Calculated properties

Crystal & Case & Theory & Remark & Result \\
\hline
a-SiO$_2$/a-InGaZnO$_4$ stack (model 2) & O atom (bonded to 1 H at 0.98 Å, 1 In at 2.06 Å and 1 Ga at 2.12 Å; bonded to the added H; 1.6 Å into the amorphous InGaZnO4 from the interface) at a Ga vacancy with added H (charge +2; spin moment 2 μB; 2.2 Å into the amorphous InGaZnO4 from the interface) in a stack & r2SCAN ΔSCF on HSE06 geometries & atoms' shifts narrowly missed their lab check; one small model of the interface; the mean of any spin-split line; includes a wider rearrangement of the stack; atoms move off their sites & oxygen 1s binding energy minus its average over the interior of the amorphous InGaZnO$_4$ lacking the defect 2.19 eV \\
amorphous In-Ga oxide (In:Ga = 2:1) & O atom (neighbours Ga at 1.84 Å (which has 4 O), In at 2.10 Å (5 O), In at 2.11 Å (5 O)), defect-free, quenched sample 8 & r2SCAN ΔSCF & not checked against measurements; a learned potential made the glass & O 1s BE shift vs. mean O BE of the defect-free film 0.06 eV \\
amorphous multicomponent oxide with In, Ga and Zn cations in a mole ratio of 4:1:1 & O atom (of a hydroxyl; neighbours Zn at 2.06 Å (which has 4 O), In at 2.28 Å (6 O), In at 2.32 Å (5 O); H at 0.969 Å; 0.97 Å from the defect) at interstitial H (charge -1; as a hydroxyl; nearest metals Zn at 2.4 Å, In at 2.6 Å, In at 2.7 Å, In at 3.0 Å and In at 3.3 Å) & HSE06 ΔSCF on r2SCAN geometries & a learned potential made the glass; metals trap two of the electrons, and in HSE06 such forms are almost never as stable as charge +1; includes a lasting rearrangement of the glass; without the cell's charged background, about 0.2 eV higher per unit of positive charge & O 1s BE shift vs. mean O BE of the defect-free film 1.69 eV \\
a-Al$_2$O$_3$ on a-SiO$_2$ & O atom (bonded to 3 Al at 1.74 to 1.95 Å; 2.7 Å from the defect's centre; 3.2 Å into the amorphous Al2O3 from the interface) at an O vacancy with added 2 H (charge 0; 0.8 Å into the amorphous Al2O3 from the interface) in a stack & PBEsol ΔSCF on HSE06 geometries & atoms' shifts narrowly missed their lab check; one small model of the interface & ΔE$_B$(O 1s) relative to the same atom in the defect-free system 0.20 eV; initial-state term of ΔE$_B$(O 1s) relative to the same atom in the defect-free model 0.36 eV; final-state (screening) contribution to the O 1s binding energy shift relative to the same atom in the defect-free structure -0.16 eV \\
amorphous In-Ga-Zn oxide (In:Ga:Zn = 3:1:1) & O atom (of a hydroxyl; neighbours Zn at 1.91 Å (which has 5 O), In at 2.15 Å (6 O), In at 2.59 Å (6 O); H at 0.999 Å; 1.0 Å from the defect) at interstitial H (charge -1; as a hydroxyl; nearest metals Zn at 2.3 Å, In at 2.4 Å, In at 2.5 Å, In at 3.0 Å and In at 3.2 Å) & r2SCAN ΔSCF & a learned potential made the glass; it may ionize in a larger cell; metals trap two of the electrons, and in HSE06 such forms are almost never as stable as charge +1; without the cell's charged background, about 0.2 eV higher per unit of positive charge & O 1s BE shift vs. mean O BE of the defect-free film 0.77 eV \\
a-ZrO$_2$ on a-Al$_2$O$_3$ & O atom (bonded to 3 Zr at 2.05 to 2.11 Å; 2.3 Å from the defect's centre; 1.6 Å into the amorphous ZrO2 from the interface) at an O vacancy (charge -1; spin moment 1 μB; 1.9 Å into the amorphous ZrO2 from the interface) in a stack & r2SCAN ΔSCF on HSE06 geometries & atoms' shifts narrowly missed their lab check; one small model of the interface; the mean of any spin-split line & ΔE$_B$(O 1s) relative to the same atom in the defect-free system -0.33 eV \\
a-HfO$_2$ (6.7 OH/nm²) & O atom (in C4H13HfN2O; bonded to H and Hf; accepting 2 H bonds from O) of the adsorbed product of the step O-Hf(NMe2)3* + H2O → O-Hf(NMe2)2(OH)* + HNMe2 (earlier: Hf(NMe2)4 binds at O-H and loses NMe2 as HNMe2), coverage = 0.84/nm2 & PBEsol ΔSCF on r2SCAN+rVV10 geometries & not checked against measurements; one small patch, and a learned potential made the glass; the product may have lower forms & ΔE$_B$(O 1s) relative to O bound to 2 H in H$_2$O(g) -3.81 eV \\
amorphous In-Ga-Zn oxide (In:Ga:Zn = 3:1:2) & O atom (neighbours Ga at 1.85 Å (which has 4 O), Zn at 1.96 Å (3 O), In at 2.06 Å (5 O), Zn at 2.43 Å (6 O); 2.9 Å from the defect) at an O vacancy holding two H (charge 0; as two H on metals; the missing O was bonded to 1 In and 2 Zn; nearest metals Zn at 2.0 Å, In at 2.0 Å, Zn at 2.3 Å, In at 3.2 Å and Ga at 3.5 Å) & LAK ΔSCF on r2SCAN geometries & not checked against measurements; a learned potential made the glass & O 1s BE shift vs. mean O BE of the defect-free film 0.48 eV \\